DFT results

compound  space group  case  functional  remark  result  measured
Ag5CuGaSn  Pmm2, no. 25  +0.75% strain applied along the [100] axis  DFT-PBE  -  mean density of states in a window of roughly ±0.2 eV centred on E_F 0.274 states/eV per atom; elastic strain energy 0.258 meV per atom; σ (uniaxial, tension positive) 0.623 GPa  -
Ti3V2N5  R-3m, no. 166  under 15 GPa  TPSS  doubtful  mean density of states in a window of roughly ±0.2 eV centred on E_F 0.468 states/eV per atom  -
NaCl-type tin antimonide  -  +1% strain applied along the [001] axis  DFT (r2SCAN)  -  mean density of states in a window of roughly ±0.2 eV centred on E_F 0.395 states/eV per atom; mean Fermi velocity ⟨v_F⟩ 14.28 10⁵ m/s; elastic strain energy 0.988 meV per atom; σ (uniaxial, tension positive) 1.182 GPa  -
SrNi2Ge2  I4/mmm, no. 139  uniaxially strained by +3% along [001], zero transverse strain  DFT (LDA)  -  mean density of states in a window of roughly ±0.2 eV centred on E_F 0.641 states/eV per atom; elastic strain energy 5.118 meV per atom; σ (uniaxial, tension positive) 3.081 GPa  -
L12 ZnPt3  Pm-3m  -  DFT (r2SCAN)  -  mean density of states in a window of roughly ±0.2 eV centred on E_F 0.815 states/eV per atom; mean Fermi velocity ⟨v_F⟩ 4.709 10⁵ m/s  -
CsCl-type CaTl  Pm-3m  -  PBE+D3(BJ)  -  mean density of states in a window of roughly ±0.2 eV centred on E_F 0.483 states/eV per atom; mean Fermi velocity ⟨v_F⟩ 9.309 10⁵ m/s  -
Zr2Nb2WC5  R-3m, no. 166  -  DFT-PBE  -  mean density of states in a window of roughly ±0.2 eV centred on E_F 0.318 states/eV per atom  -
C15 Au2Na  -  -  DFT (LDA)  -  mean density of states in a window of roughly ±0.2 eV centred on E_F 0.234 states/eV per atom  -
MoReS4  R3m  at 1.5 GPa  r2SCAN+D3(BJ)  -  mean density of states in a window of roughly ±0.2 eV centred on E_F 0.636 states/eV per atom  -
1T-iridium ditelluride  -  +1.5% strain applied along the [11-20] axis  PBE+D3(BJ)  -  mean density of states in a window of roughly ±0.2 eV centred on E_F 0.569 states/eV per atom; mean Fermi velocity ⟨v_F⟩ 5.996 10⁵ m/s; elastic strain energy 1.359 meV per atom; σ (uniaxial, tension positive) 1.230 GPa  -
Y2CoTiO6  P4/mmm, no. 123  -  DFT-PBEsol  -  mean density of states in a window of roughly ±0.2 eV centred on E_F 0.164 states/eV per atom; largest local magnetic moment (spin contribution) 0.718 Bohr magnetons  -
BiVTe4  C2/m, no. 12  -  DFT (r2SCAN)  -  mean density of states in a window of roughly ±0.2 eV centred on E_F 0.734 states/eV per atom; spin polarization near E_F 32.26 %; largest local magnetic moment (spin contribution) 1.784 Bohr magnetons  -
NiFe  R-3m  -  LDA (VWN)  -  mean density of states in a window of roughly ±0.2 eV centred on E_F 1.054 states/eV per atom; mean Fermi velocity ⟨v_F⟩ 3.219 10⁵ m/s; spin polarization near E_F -30.70 %; largest local magnetic moment (spin contribution) 2.265 Bohr magnetons  Fe0.5Ni0.5 (alloy, Fm-3m): ordered moment = 2.54 μB (single crystal, for Fe, 300 K, disordered, neutron scattering)
WHfSTe3  P3m1, no. 156  -  DFT (LDA)  -  mean density of states in a window of roughly ±0.2 eV centred on E_F 0.373 states/eV per atom  -
ZrS2 (zirconium disulfide)  P-3m1, no. 164  at the lattice parameters of TiS2  PBE+D3(BJ)  -  mean density of states in a window of roughly ±0.2 eV centred on E_F 0.118 states/eV per atom  -
Fe2Co2N  P4/mmm, no. 123  -  DFT (r2SCAN)  -  mean density of states in a window of roughly ±0.2 eV centred on E_F 0.703 states/eV per atom; spin polarization near E_F -70.74 %; largest local magnetic moment (spin contribution) 2.760 Bohr magnetons  -
ZrVSiGe  Pmm2  -  DFT (LDA)  -  mean density of states in a window of roughly ±0.2 eV centred on E_F 0.558 states/eV per atom  -
PtNiSi2  Pmn21  +0.5% uniaxial strain along [010]  LAK  -  mean density of states in a window of roughly ±0.2 eV centred on E_F 0.246 states/eV per atom  -
MoPBr  P-6m2, no. 187  at the lattice parameters of MoAsBr  PBE+D3(BJ)  -  mean density of states in a window of roughly ±0.2 eV centred on E_F 1.032 states/eV per atom  -
Hf5Nb  Pmm2, no. 25  -  DFT-PBEsol  -  mean density of states in a window of roughly ±0.2 eV centred on E_F 0.895 states/eV per atom  -
Ag3Sb  Pmm2, no. 25  -  AM05  -  mean density of states in a window of roughly ±0.2 eV centred on E_F 0.291 states/eV per atom; mean Fermi velocity ⟨v_F⟩ 9.337 10⁵ m/s  -
Fe3Mn  Pm-3m, no. 221  -  DFT (LDA)  doubtful  mean density of states in a window of roughly ±0.2 eV centred on E_F 1.563 states/eV per atom; mean Fermi velocity ⟨v_F⟩ 3.023 10⁵ m/s  -
Li2Mg  Fd-3m  -  DFT-PBEsol  -  mean density of states in a window of roughly ±0.2 eV centred on E_F 0.532 states/eV per atom  -
S (sulfur)  Pbam, no. 55  under 4.5 GPa  DFT-PBEsol  -  mean density of states in a window of roughly ±0.2 eV centred on E_F 0.383 states/eV per atom; mean Fermi velocity ⟨v_F⟩ 9.464 10⁵ m/s; enthalpy relative to the P3221 phase 144.4 meV per atom  -
GaInSb2  P3m1, no. 156  -  DFT (r2SCAN)  -  mean density of states in a window of roughly ±0.2 eV centred on E_F 0.010 states/eV per atom  -
CSi3  P3m1, no. 156  -  DFT-PBE  -  mean density of states in a window of roughly ±0.2 eV centred on E_F 0.215 states/eV per atom; mean Fermi velocity ⟨v_F⟩ 4.994 10⁵ m/s  -
In2GaNAs2  P3m1  -  PW91  -  mean density of states in a window of roughly ±0.2 eV centred on E_F 0.108 states/eV per atom  -
La (lanthanum)  Im-3m, no. 229  -  PW91  -  mean density of states in a window of roughly ±0.2 eV centred on E_F 2.808 states/eV per atom; mean Fermi velocity ⟨v_F⟩ 3.115 10⁵ m/s  -
B2 YRh  Pm-3m  -2.25% uniaxial strain along [001]  DFT (r2SCAN)  -  mean density of states in a window of roughly ±0.2 eV centred on E_F 0.460 states/eV per atom  -
MnFePd3Ni3  P-4m2, no. 115  ε_biax = -2.4% in the (100) plane  DFT-PBEsol  -  mean density of states in a window of roughly ±0.2 eV centred on E_F 0.687 states/eV per atom; spin polarization near E_F -37.97 %; largest local magnetic moment (spin contribution) 3.640 Bohr magnetons; elastic strain energy 11.88 meV per atom; average in-plane stress (tensile positive) -6.542 GPa  -
CsCl-type AlRu  -  -  optB86b-vdW  -  mean density of states in a window of roughly ±0.2 eV centred on E_F 0.799 states/eV per atom; mean Fermi velocity ⟨v_F⟩ 5.532 10⁵ m/s  -
CoAuGa3  P3m1, no. 156  -  DFT (LDA)  -  mean density of states in a window of roughly ±0.2 eV centred on E_F 0.257 states/eV per atom  -